Computed values

1. surface reaction CH3C(O)2CHC(CH3)O(ads) → acac(ads) + O(ads) on Ru(0001), acac: acetylacetonate: harmonic transition-state theory on RPBE//rev-vdW-DF2 log₁₀ of the forward rate constant kf (s⁻¹) at 200 °C 11.1, log₁₀ of the forward rate constant kf (s⁻¹) at 300 °C 11.6, log₁₀ of the forward rate constant kf (s⁻¹) at 400 °C 11.9, log10(k_rev/s⁻¹) at 300 °C, per site at unit coverages 3.1